zincblende InP (space group F-43m), neutral interstitial H, 32-atom host supercell
functional: PBE+D3(BJ)
remark: doubtful
net spin moment of the cell: 0.000 μB
largest spin moment on one atom: 0.000 μB

rhombohedral ordered In0.5Al1.5O3 (space group R3), Sn substituting for In, sublattice concentration 1/4
functional: PBEsol+D3(BJ)
net spin moment of the cell: 0.926 μB
largest spin moment on one atom: 0.247 μB